Crystal & System & Method & Remark & Zr 3d5/2 BE shift from the substrate signal [eV] \\
\hline
hydroxylated monoclinic ZrO$_{2}$(-111) surface (4.5 bridging OH/nm²) & surface Zr atom (bonded to 6 O, and to 2 O of the adsorbate; 1.1 Å below the adsorbate-free surface's top heavy atom) beside reacted acetylacetone (enol) (split into C5H7O2 (on Zr) and H (on O)), coverage = 0.75/nm2 & PBEsol ΔSCF on r2SCAN+rVV10 geometries & its lab check passed, but had no case like this; other products may be lower; less sure for a transition metal in a compound & 0.42 \\